Task: estimate the DFT-r2SCAN result for reidite-type hafnium(IV) silicate (-2.4% equibiaxial strain in (110)).
Answer: elastic strain energy 16.68 meV/atom and average in-plane stress (σxx + σyy)/2 (tensile > 0) -11.65 GPa

Task: estimate the PBEsol+DMFT result for NbRu (Pmmn).
Answer: maximum dynamically screened moment of a d shell in the paramagnetic state 0.138 μ_B, largest equal-time local magnetic moment of any d shell 1.732 μ_B and effective mass enhancement 1.160

Q: What does DFT-PBEsol give for BaWAs3 (C2/m) (remark: without LO-TO splitting)?
A: The maximum zone-center phonon frequency (no LO-TO splitting) is 284 1/cm.

Q: What does DFT-HSE06 give for TaTiVSi6 (Fmm2, #42)?
A: The theoretical energy gap is 0.00 eV.

Task: estimate the SevenNet-l3i5+D3(BJ) (machine-learned potential) result for zinc indium selenide (ZnIn2Se4) (R3m, #160).
Answer: G_VRH 11.62 GPa, E_Hill 31.89 GPa, C11 71.77 GPa, C12 37.11 GPa, C13 23.75 GPa and C33 63.60 GPa

Q: What does DFT-r2SCAN give for Sc2InN (P63/mmc, #194) (at the lattice parameters of Y2InN)?
A: The ρph(300 K) in the ab plane is 45.65 uOhm cm, the ρph(300 K) along c is 176.3 uOhm cm, the electron-phonon coupling constant λ is 0.677 and the electron mean free path at 300 K is 2.764 nm.

Task: estimate the DFT-PBEsol result for HfZrHgIn (I4/mmm, #139) (at 15 GPa).
Answer: DOS within ~0.2 eV of EF 0.680 states/eV per atom

Task: estimate the PET-MAD-S 1.6 (machine-learned potential) result for Pt3Cd (Pm-3m) (-0.8% biaxial strain in the (001) plane) (remark: without LO-TO splitting).
Answer: maximum zone-center phonon frequency (no LO-TO splitting) 189 1/cm

Task: estimate the PBEsol+D3(BJ) result for MgCd2S2Se (Imm2, #44) (at 3 GPa).
Answer: V/N 23.4 Å^3/atom

Task: estimate the N12 result for AsNO (Cc, #9).
Answer: theoretical energy gap 2.72 eV

Q: What does MS2 give for SrAg2SiTe4 (I222, #23) (remark: doubtful: it includes the strain energy of another functional's geometry)?
A: The formation energy is -0.46 eV atom⁻¹.

Task: estimate the PET-MAD-S 1.6 (machine-learned potential) result for ZrVSn (I4/mmm, #139).
Answer: G_VRH 45.92 GPa, E_Hill 121.9 GPa, C11 130.8 GPa, C12 110.0 GPa, C13 94.39 GPa and C33 212.3 GPa

Q: What does DFT-HSE06 give for Fe2GaV (Fm-3m, #225)?
A: The lowest ω_opt(Γ) (< 0 if imaginary) is 230.1 1/cm.

Task: estimate the DFT-r2SCAN result for iron monoboride (FeB) (P-6m2, #187) (+1.5% equibiaxial strain in (11-20)) (remark: without LO-TO splitting).
Answer: maximum zone-center phonon frequency (no LO-TO splitting) 608 1/cm

Task: estimate the DFT (LDA) result for Sr2ZnGe3 (Cm, #8) (remark: doubtful: it includes the strain energy of another functional's geometry).
Answer: formation energy -0.48 eV atom⁻¹

Task: estimate the DFT-HSE06 result for Y4Hf3ZrP4 (C2/m, #12).
Answer: theoretical energy gap 0.00 eV